Compound & Space group & System & Functional & Remark & Result \\
\hline
BiNSr$_2$Zn & #11 & (001) surface, terminated by Sr over Bi, from the bulk band edges & HSE & - & electron affinity χ 1.8 eV \\
α-Bi2O3 & P21/c & F on O's site, site 4e at 0.28 0.2 0.21 & r2SCAN with HSE06 band edges & - & E(+1/-1) - E$_{VBM}$ 2.79 eV; E$_{CBM}$ - E(+1/-1) 0.58 eV \\
Cu2Cd0.75Co0.25SnS4 & I-42m & random alloy & r²SCAN & - & volume per atom 21 Å3/atom \\
S$_3$Zr & #11 & substitutional P on the S site, Wyckoff 2e, x = 0.03, y = 0.25, z = 0.83 & DD-RSH-CAM & - & E(0/-1) - E$_{VBM}$ 1.46 eV; E$_{CBM}$ - E(0/-1) 0.77 eV \\
BaS$_4$Tb$_2$ & #62 & substitutional Zr on the Tb site, Wyckoff 4c, x = 0.08, y = 0.25, z = 0.9 & r2SCAN+rVV10 with HSE06 band edges & further charges may be stable & zero-phonon line (ZPL) for hole capture at q = 0 2.28 eV; relaxation energy for hole capture in charge state 0 0.34 eV; mean energy of the phonons coupled to hole capture by a centre of charge 0 33 meV; Huang–Rhys factor S (lower bound, hole capture, q = 0) 10.3; classical activation barrier to radiationless hole capture at a centre of charge 0 2.74 eV; PL band maximum ħω_max for radiative capture of a VBM hole in charge state 0 1.93 eV \\
GaS & #166 & S vacancy & r2SCAN+rVV10 with HSE06 band edges & - & E(0/-1) - E$_{VBM}$ 1.48 eV; E$_{CBM}$ - E(0/-1) 0.93 eV; E(-1/-2) - E$_{VBM}$ 1.72 eV; E$_{CBM}$ - E(-1/-2) 0.69 eV \\
Cu$_2$Li$_2$O$_6$Te & #12 & (10$\bar{1}$) surface, terminated by O over 2 O & r²SCAN & - & occupied surface-state energy relative to the VBM 0.50 eV; scalar surface stress ½ Tr f (positive if tensile) 1.3 N/m \\
Ir$_2$S$_3$ & #60 & Ir vacancy, in the growth limit that most favours this defect & r2SCAN with HSE06 band edges & further charges may be stable & formation energy (charge -2, Fermi level at VBM) 3.94 eV; formation energy (charge -3, Fermi level at VBM) 4.47 eV \\